DFT results

We ran DFT-HSE06 on C_N–Mg_Al in AlN (charge -1, spin 1/2, about C3v symmetry, nucleus: Mg with 3 N at 2.01 to 2.02 Å and 1 C at 2.16 Å, part of the defect, 2.16 Å from the atom with the most spin) and found that its quadrupole coupling eQVzz/h of ²⁵Mg is 14.1 MHz, its field-gradient asymmetry η is 0.00, its net spin on the atom (in its Voronoi cell) is 0.083 electrons, its net s spin on the atom (in its PAW sphere) is 0.006 electrons, its net p spin on the atom (in its PAW sphere) is 0.019 electrons and its net d spin on the atom (in its PAW sphere) is 0.007 electrons. When H_i in ZnSe (charge +1, no free-carrier scattering, 1e20 defects/cm³) is calculated with r²SCAN + T-matrix and Boltzmann transport (remark: this method missed its lab check on dopants that give free carriers; the defect's scattering is probably a little low; rough, as an atom is too loosely held to be harmonic), the mean phonon-defect scattering rate (0.5 THz) is 0.33 ns⁻¹, the mean phonon-defect scattering rate (1 THz) is 16 ns⁻¹, the mean phonon-defect scattering rate (1.5 THz) is 78 ns⁻¹, the mean phonon-defect scattering rate (2 THz) is 49 ns⁻¹ and the mean phonon-defect scattering rate (3 THz) is 40 ns⁻¹. When the ligand transfer F* + AlCl(CH3)2 → CH3* + AlFCl(CH3), which hands CH3 to a top Zr atom (originally bonded to 6 F) on ZrF4 (β polymorph), (-111) surface (1.80 nm² cell) is calculated with RPBE//r²SCAN+rVV10 (remark: r2SCAN+rVV10 missed its lab check on barriers; a higher saddle may lie on the way; a lower path may exist; a more strongly bound state lies off this path; the barrier may be largely the molecule's release from another site), the overall barrier (largest rise from any state to a later one, desorption included) is 1.04 eV. When an In atom (neighbours O at 2.09, 2.15, 2.21, 2.24, 2.26 and 2.45 Å; nearest metal In at 3.15 Å; 2.52 Å from the defect) at an O vacancy (charge +2; the missing O was bonded to 3 In; nearest metals In at 2.3 Å, In at 2.5 Å, In at 3.2 Å, In at 3.6 Å and In at 3.7 Å) in amorphous In-Zn oxide (In:Zn = 5:1) is calculated with HSE06 ΔSCF on r²SCAN geometries (remark: not checked against measurements; a learned potential made the glass; includes a lasting rearrangement of the glass; without the cell's charged background, about 0.2 eV higher per unit of positive charge), the core-level In 3d binding-energy shift (relative to its element's mean in the defect-free film) is 0.32 eV. We ran DFT-HSE06 on Tc substituting for Ga in zinc blende GaAs in F-43m (lowest-energy configuration for each charge state) and found that its transition level above valence band (+1/0) is 0.15 eV, its pressure coefficient of the transition level's height above the valence band (+1/0) is -16 meV/GPa and its pressure coefficient of the transition level's depth below the conduction band (+1/0) is 133 meV/GPa. We ran DFT-r2SCAN on one C atom captured by the N monovacancy in NbN in #187 (C next to 6 Nb and 2 N) and found that its vibrational energy ħω of C in the fixed host (lowest of three modes) is 73 meV, its vibrational energy ħω of C in the fixed host (middle of three modes) is 73 meV and its vibrational energy ħω of C in the fixed host (highest of three modes) is 80 meV. We ran r²SCAN+rVV10//rev-vdW-DF2 on MoCl4 adsorbed on the Si-terminated Mo3Si(110) surface pre-covered by 5.9 I nm⁻² (1.35 nm² cell) (remark: a rough estimate, and no saddle) and found that its energy to press the molecule through the layer, relative to the gas is 0.52 eV. When an O atom (bonded to 2 Ga and 1 Zn; 3.43 Å from the defect) at an O vacancy (charge 0; the missing O was bonded to 2 Ga and 1 Zn; nearest metals Ga at 1.6 Å, Ga at 1.9 Å, Zn at 2.6 Å, Ga at 3.0 Å and Ga at 3.1 Å) in amorphous In-Ga-Zn oxide (In:Ga:Zn = 1:2:1) is calculated with DFT-r2SCAN (remark: such values missed their lab check; a learned potential made the glass), the quadrupole coupling C_Q of ¹⁷O is 5.50 MHz and the field-gradient asymmetry η is 0.46.